Simulation summary

## monoclinic Rb2CeSnSe4 (No. 10)
r²SCAN+rVV10 results
net magnetization: 0.0 μB/atom